Computed values

| Crystal | Symmetry | Case | Method | Remark | Result |
|---|---|---|---|---|---|
| AgCu₂TaTe₄ | P4̄2m | - | r2SCAN+rVV10 | - | theoretical density 6.94 g/cm³; signed distance to the hull of all other phases (positive above) -5 meV atom⁻¹; crystal binding energy relative to isolated atoms 3.97 eV atom⁻¹ |
| Cr₂IrPt | Cmcm | - | r2SCAN meta-GGA | - | net magnetic moment μ 0.0 μB/atom |
| Na3TeF | Pm-3m | - | r2SCAN meta-GGA | - | net magnetic moment μ 0.0 μB/atom |
| molybdenum monosulfide | P6₃/m | - | r2SCAN+D4 | - | signed distance to the hull of all other phases (positive above) 148 meV atom⁻¹; N(E_F) 0.45 per eV per atom |
| PtTi₉O₂₀ | P2₁2₁2 | - | r2SCAN meta-GGA | - | net magnetic moment μ 0.0 μB/atom |
| Al₃SbAs₂(411) surface | Imm2 | - | r2SCAN+rVV10 | - | surface energy per unit area 1.1 J m-2 |
| InAl₃P₄ | P6₃mc | - | the study of doping limits (r2SCAN, against HSE06's band edges) | - | E_pin(p-type) − E_VBM -0.28 eV; n-type doping limit (E_CBM − E_F) -0.44 eV; larger of the n-type and p-type doping limits -0.28 eV |
| Nd₃Os₄Ge₁₃ | Pm3̄n | - | r2SCAN meta-GGA | - | theoretical density 9.35 g/cm³; signed distance to the hull of all other phases (positive above) 66 meV atom⁻¹; N(E_F) 0.42 per eV per atom |
| β-dirubidium oxalate(111) surface | - | - | r2SCAN meta-GGA | - | surface energy per unit area 0.2 J m-2 |
| Mg₄NiRh₆Bi₆(100) surface | Im3̄m | non-spin-polarized | r2SCAN+rVV10 | perhaps lowered by a distortion | surface energy per unit area 1.1 J m-2 |
| Ag7MgBeAl7Te16 | P2 | - | HSEsol | - | average volume per atom 29 Å³/atom |
| Sr4MgTe5 | R-3m | - | a fit to the RPA's screening (on r2SCAN's bands) | - | inverse screening radius 1.16 Å⁻¹ |